Computed values

Within rVV10, MgV₂O₂F₈ (C2/m, No. 12) (remark: without LO-TO splitting) is found to have a maximum zone-center phonon frequency (no LO-TO splitting) of 1073 cm⁻¹.
CaMgLa₂ (P4/mmm, No. 123) was studied in GGA-PBEsol (remark: without LO-TO splitting), where its maximum zone-center phonon frequency (no LO-TO splitting) equals 208 cm⁻¹.
HfVO₄ (P2/c, No. 13) was studied in MACE-MPA-0 (machine-learned potential) (remark: without LO-TO splitting), where its maximum zone-center phonon frequency (no LO-TO splitting) equals 730 cm⁻¹.
CdSn₄Se₅ (I4/m, No. 87) was studied in PET-MAD-S 1.6 (machine-learned potential) (remark: without LO-TO splitting), where its maximum zone-center phonon frequency (no LO-TO splitting) equals 142 cm⁻¹.
Within SevenNet-l3i5 (machine-learned potential), Zr₃MoC₂N₂ (Cm, No. 8) (remark: without LO-TO splitting) is found to have a maximum zone-center phonon frequency (no LO-TO splitting) of 614 cm⁻¹.
Within PET-OMat-S (machine-learned potential), RhCo (P-3m1, No. 164) (remark: without LO-TO splitting) is found to have a maximum zone-center phonon frequency (no LO-TO splitting) of 257 cm⁻¹.
Zr₂AuB₂ (Cmmm, No. 65) was studied in GGA-PBEsol (remark: without LO-TO splitting), where its maximum zone-center phonon frequency (no LO-TO splitting) equals 918 cm⁻¹.
Within MACE-MPA-0 (machine-learned potential), Ni₅CuAl₄ (P4/mmm, No. 123) (remark: without LO-TO splitting) is found to have a maximum zone-center phonon frequency (no LO-TO splitting) of 339 cm⁻¹.
In₂AlAs₃ (P-3m1, No. 164) was studied in MACE-MPA-0 (machine-learned potential) (remark: without LO-TO splitting), where its maximum zone-center phonon frequency (no LO-TO splitting) equals 192 cm⁻¹.
LaBiO₂Te (I4mm, No. 107) was studied in GGA-PBEsol (remark: without LO-TO splitting), where its maximum zone-center phonon frequency (no LO-TO splitting) equals 410 cm⁻¹.
YBO₂Se (Cmc2₁, No. 36) was studied in SevenNet-0 (machine-learned potential) (remark: without LO-TO splitting), where its maximum zone-center phonon frequency (no LO-TO splitting) equals 1449 cm⁻¹.
Zr2V3Ir (P63/mmc) was studied in PET-OMAD-S (machine-learned potential) (remark: without LO-TO splitting), where its maximum zone-center phonon frequency (no LO-TO splitting) equals 315 cm⁻¹.
Sc₂BiSe (R-3m, No. 166) was studied in GGA-PBEsol (remark: without LO-TO splitting), where its maximum zone-center phonon frequency (no LO-TO splitting) equals 238 cm⁻¹.
BeCdSe₂ (Pmn2₁, No. 31) was studied in GGA-PBEsol (remark: without LO-TO splitting), where its maximum zone-center phonon frequency (no LO-TO splitting) equals 517 cm⁻¹.
TaWMo₂ (Imm2, No. 44) was studied in GGA-PBEsol (remark: without LO-TO splitting), where its maximum zone-center phonon frequency (no LO-TO splitting) equals 263 cm⁻¹.
Ca₂MoN₃ (P-1, No. 2) was studied in MACE-MPA-0+D3(BJ) (machine-learned potential) (remark: without LO-TO splitting), where its maximum zone-center phonon frequency (no LO-TO splitting) equals 800 cm⁻¹.